At the r2SCAN+rVV10 level, an N atom (in F2N; bonded to 2 F, and to N of the surface) of reacted NF3 (split into F2N (on N) and F (on Hf)) on aminated m-HfO2(001) with 3.8 bridging NH2/nm² and 3.8 bridging OH/nm² (adsorbate coverage of 0.95 per nm²) (remark: the surface is metastable, as it has a lower form; other products may be lower) shows a N-F bond length (min) of 1.39 Å, a maximum N–F bond length of 1.44 Å, a d(N–N) to the surface of 1.39 Å and a z − z(top heavy atom of the adsorbate-free surface) of 2.1 Å.